{"compound": "disodium oxide (Na2O)", "space_group": "Fm-3m", "method": "DFT (PBE)", "net magnetization [Bohr magnetons per atom]": 0.00}
{"compound": "Zr5Pb3P", "space_group": "P6_3/mcm", "method": "r2SCAN meta-GGA", "net magnetization [Bohr magnetons per atom]": 0.00}
{"compound": "Sr3VO5", "space_group": "P4/mmm", "method": "r²SCAN+U", "remark": "the magnetic order is undecided", "net magnetization [Bohr magnetons per atom]": 0.11}
{"compound": "SbBO3", "space_group": "Pna2_1", "method": "r²SCAN+D4", "net magnetization [Bohr magnetons per atom]": 0.00}
{"compound": "RbCuNiF6", "space_group": "Imma", "method": "r2SCAN meta-GGA", "net magnetization [Bohr magnetons per atom]": 0.00}
{"compound": "Ni9Ga", "space_group": "P4/m", "method": "DFT (PBE)", "net magnetization [Bohr magnetons per atom]": 0.41}
{"compound": "NaNiRuO4", "space_group": "P2/c", "method": "r²SCAN+U", "net magnetization [Bohr magnetons per atom]": 0.00}
{"compound": "Si2O3ClF", "space_group": "R3m", "method": "r²SCAN+rVV10", "net magnetization [Bohr magnetons per atom]": 0.00}
{"compound": "MnTeO4", "space_group": "I4_1md", "method": "r²SCAN+U", "remark": "the magnetic order is undecided", "net magnetization [Bohr magnetons per atom]": 0.77}
{"compound": "NiFeCr4S8", "space_group": "P2/m", "method": "r2SCAN meta-GGA", "net magnetization [Bohr magnetons per atom]": 0.00}
{"compound": "PtTa2S6", "space_group": "C2/m", "method": "r2SCAN meta-GGA", "net magnetization [Bohr magnetons per atom]": 0.00}
{"compound": "V4Al", "space_group": "I4/m", "method": "r2SCAN meta-GGA", "net magnetization [Bohr magnetons per atom]": 0.00}